[PBEsol] (1 0 0) GaAl₂P₃ surface [No. 44], thickness t = 3.9 Å: average nearest-neighbor distance ⟨d_NN⟩ = 2.288 Å, slab thickness d between the centres of the outermost atoms = 2.321 Å, minimum atomic pair distance r_min = 2.279 Å
[LDA] B2NP [R3m], (11-20) surface, 4.3 Å film: average nearest-neighbor distance ⟨d_NN⟩ = 1.600 Å, slab thickness d between the centres of the outermost atoms = 3.577 Å, minimum atomic pair distance r_min = 1.436 Å
[r²SCAN] (10-10) ZrTi₂N₃ surface [No. 164], thickness t = 8.0 Å: average nearest-neighbor distance ⟨d_NN⟩ = 2.030 Å, slab thickness d between the centres of the outermost atoms = 6.812 Å, minimum atomic pair distance r_min = 1.947 Å
[r²SCAN] (0 1 0) Ta₂WMo₂ surface [No. 69], thickness t = 9.1 Å: average nearest-neighbor distance ⟨d_NN⟩ = 2.722 Å, slab thickness d between the centres of the outermost atoms = 6.970 Å, minimum atomic pair distance r_min = 2.685 Å
[PBE] GdN, film, in (001) orientation,, approx. thickness 10 Å, Ti instead of the outermost Gd: average nearest-neighbor distance ⟨d_NN⟩ = 2.062 Å, separation of the outermost nuclei along the surface normal = 6.939 Å, distance from a substituted site to the nearest host atom in the film = 1.895 Å
[PBE] (1 1 1) Ag surface, thickness t = 12.0 Å: average nearest-neighbor distance ⟨d_NN⟩ = 2.915 Å, slab thickness d between the centres of the outermost atoms = 9.494 Å, minimum atomic pair distance r_min = 2.912 Å
[PBE+D3(BJ)] Zr₃TaSe₈ [No. 10], ultrathin sheet, 1-layer slab: average nearest-neighbor distance ⟨d_NN⟩ = 2.646 Å, separation of the outermost nuclei along the surface normal = 3.280 Å, lattice constant a = 3.662 Å, unit-cell edge length b = 12.71 Å
[PBE] (0 1 0) Pt₂AgCu₄Al₃ surface [No. 8], thickness t = 6.3 Å: average nearest-neighbor distance ⟨d_NN⟩ = 2.510 Å, slab thickness d between the centres of the outermost atoms = 4.542 Å, minimum atomic pair distance r_min = 2.449 Å
[PBE] MgO, film, in (110) orientation,, approx. thickness 14 Å, Ni instead of the outermost Mg: average nearest-neighbor distance ⟨d_NN⟩ = 2.067 Å, separation of the outermost nuclei along the surface normal = 11.87 Å, distance from a substituted site to the nearest host atom in the film = 2.021 Å
[PBE] (1 0 0) NiCu₅ surface [No. 12], thickness t = 11.4 Å: average nearest-neighbor distance ⟨d_NN⟩ = 2.506 Å, slab thickness d between the centres of the outermost atoms = 10.07 Å, minimum atomic pair distance r_min = 2.475 Å
[PBE+D3(BJ)] hexagonal GaTe [No. 194], ultrathin sheet, 4-layer-thick film: average nearest-neighbor distance ⟨d_NN⟩ = 2.564 Å, separation of the outermost nuclei along the surface normal = 30.09 Å, mean interlayer spacing ⟨d⟩ = 8.358 Å
[PBEsol] (0 0 1) Ti₃Nb₂N₅ surface [No. 71], thickness t = 7.6 Å: average nearest-neighbor distance ⟨d_NN⟩ = 2.078 Å, slab thickness d between the centres of the outermost atoms = 6.021 Å, minimum atomic pair distance r_min = 2.069 Å
[PBE] (0 1 0) ordered Ge₀.₅Si₀.₅O₂ surface [No. 9], thickness t = 4.4 Å: average nearest-neighbor distance ⟨d_NN⟩ = 1.659 Å, slab thickness d between the centres of the outermost atoms = 2.527 Å, minimum atomic pair distance r_min = 1.624 Å
[PBE] InP, (001) film, about 14 Å thick, with Ga for the outermost In: average nearest-neighbor distance ⟨d_NN⟩ = 2.616 Å, separation of the outermost nuclei along the surface normal = 10.90 Å, distance from a substituted site to the nearest host atom in the film = 2.509 Å
[PBEsol] MnZnO2 [P-6m2], (11-20) surface, 3.6 Å film (remark: not the ground state): average nearest-neighbor distance ⟨d_NN⟩ = 1.957 Å, slab thickness d between the centres of the outermost atoms = 2.002 Å, minimum atomic pair distance r_min = 1.932 Å
[PBE] (0 0 1) Cs₂CdF₄ surface [No. 139], thickness t = 7.4 Å: average nearest-neighbor distance ⟨d_NN⟩ = 2.506 Å, slab thickness d between the centres of the outermost atoms = 4.432 Å, minimum atomic pair distance r_min = 2.216 Å
[PBEsol] (10-10) epsilon-TaN surface [No. 189], thickness t = 16.5 Å: average nearest-neighbor distance ⟨d_NN⟩ = 2.075 Å, slab thickness d between the centres of the outermost atoms = 14.60 Å, minimum atomic pair distance r_min = 2.036 Å
[PBEsol] Ge3Si2C [P3m1], (11-20) surface, 7.4 Å film: average nearest-neighbor distance ⟨d_NN⟩ = 2.148 Å, slab thickness d between the centres of the outermost atoms = 6.721 Å, minimum atomic pair distance r_min = 1.800 Å
[PBE] pyrite-type ZnSe2 [Pa-3], (110) surface, 6.7 Å film: average nearest-neighbor distance ⟨d_NN⟩ = 2.457 Å, slab thickness d between the centres of the outermost atoms = 6.539 Å, minimum atomic pair distance r_min = 2.415 Å
[PBEsol] (1 0 0) ordered Hf₀.₅Ti₀.₅Ge₀.₅Si₁.₅ surface [No. 5], thickness t = 6.5 Å: average nearest-neighbor distance ⟨d_NN⟩ = 2.556 Å, slab thickness d between the centres of the outermost atoms = 4.592 Å, minimum atomic pair distance r_min = 2.509 Å
[PBEsol] (1 0 0) ordered Ta₀.₅Nb₀.₅N surface [No. 44], thickness t = 4.4 Å: average nearest-neighbor distance ⟨d_NN⟩ = 2.091 Å, slab thickness d between the centres of the outermost atoms = 2.798 Å, minimum atomic pair distance r_min = 2.032 Å
[PBE] (11-20) CdZn₂O₃ surface [No. 156], thickness t = 8.4 Å: average nearest-neighbor distance ⟨d_NN⟩ = 1.982 Å, slab thickness d between the centres of the outermost atoms = 7.312 Å, minimum atomic pair distance r_min = 1.871 Å
[PBEsol] (0 0 1) α-Fe surface, thickness t = 12.5 Å: average nearest-neighbor distance ⟨d_NN⟩ = 2.403 Å, slab thickness d between the centres of the outermost atoms = 11.13 Å, minimum atomic pair distance r_min = 2.397 Å
[LDA] (10-11) Mo₂N surface [No. 166], thickness t = 12.2 Å: average nearest-neighbor distance ⟨d_NN⟩ = 2.081 Å, slab thickness d between the centres of the outermost atoms = 10.48 Å, minimum atomic pair distance r_min = 2.027 Å